Simulation summary

| crystal | symmetry | case | method | remark | result |
|---|---|---|---|---|---|
| monoclinic Mo<sub>3</sub>NbS<sub>3</sub>Se<sub>5</sub> | Cm, no. 8 | substitutional Cl on the S site (next to 2 Mo and 1 Nb), substituted fraction x = 1/6 | DFT-LDA | doubtful: it includes the strain energy of another functional's geometry | ΔE<sub>sub</sub> -0.56 eV |
| trigonal Al<sub>2</sub>Ga<sub>3</sub>InN<sub>6</sub> | P31m, no. 157 | substitutional C on the N site (next to 1 Al and 3 Ga), substituted fraction x = 1/18 | r2SCAN+D4 | - | cell spin magnetic moment 0.982 Bohr magnetons; maximum spin magnetic moment on a single atom 0.230 Bohr magnetons |
| CsMgKTe2 | C2/m | - | r2SCANh | - | calculated bandgap energy 2.51 eV |
| rhombohedral B<sub>2</sub>CPu | R-3m, no. 166 | - | HSE | - | total magnetic moment per atom 1.18 μB/atom |